Computed values

| Formula | Space group | System | Theory | Remark | Result |
|---|---|---|---|---|---|
| PdAg4Sn(010) slab | C2/m | 8.5 Å film | mBEEF | doubtful: it includes the strain energy of another functional's geometry | surface energy 0.8 J/m² |
| In7P2Sb5 | P1 | neutral vacant P site (site 1 of 2), 28-atom cell, from the pure elements | DFT-LDA | doubtful: it includes the strain energy of another functional's geometry | defect formation enthalpy ΔHf 2.4 eV |
| Sr2NiGe2 | C2/m | - | r2SCAN meta-GGA | - | V/N 24 Å³ per atom |
| Te5S | P1 | - | r²SCAN+D3(BJ) | - | average distance between Te and its 2 nearest neighbours 2.755 angstrom |
| CdZn2S3 | Cc | - | SOGGA | doubtful: it includes the strain energy of another functional's geometry | E_form -0.7 eV per atom |
| ZrTa2C3 | C2/c | (010) surface, 14.3 Å film | r²SCAN+rVV10+SOC | - | DOS near EF (about ±0.2 eV) 0.296 states/eV per atom |
| Pd4Se2Te3S3 | P1 | - | DFT-LDA | doubtful: it includes the strain energy of another functional's geometry | E_form -0.2 eV per atom |
| Ti3Ru | Cmcm | - | SevenNet-0 (machine-learned potential) | - | lowest ω_opt(Γ) (< 0 if imaginary) 80.13 cm^-1 |
| SiSbTe2S | P1 | - | PBEsol+D3(BJ) | - | conduction-band effective mass 0.15 m_e |
| TiTaCu | P4/nmm | - | MACE-MPA-0 (machine-learned potential) | without LO-TO splitting | highest-frequency Γ mode without LO–TO splitting 247 cm^-1 |
| YSc4(110) slab | I4/m | 20.7 Å film | DFT-LDA | - | workfunction 3.2 eV |
| ScTiO(110) slab | P4/nmm | 6.6 Å film | HSE06 hybrid DFT | - | workfunction 3.2 eV |
| Ti3Ta2Ru4Co | P4mm | neutral vacant Ti site (next to 4 Co, 4 Ru, 1 Ta and 5 Ti), 40-atom cell, from the pure elements | HSE06 hybrid DFT | doubtful: it includes the strain energy of another functional's geometry | defect formation enthalpy ΔHf 2.2 eV |
| Co2Se3 | - | film, in (0001) orientation,, about 10 Å thick, with Mn for the outermost Co | HSE06 hybrid DFT | doubtful: a label or description may not fit the structure that was computed | largest local magnetic moment (spin contribution) 3.644 Bohr magnetons |
| Na2NiH4 | I4/mmm | - | GGA-PBEsol | - | DOS near EF (about ±0.4 eV) 0.153 states/eV per atom |
| α-quartz SiO2 | P3_221 | substitutional Pb on the Si site, 1 in 9 | MACE-MPA-0 (machine-learned potential) | - | energy of substitution 7.6 eV |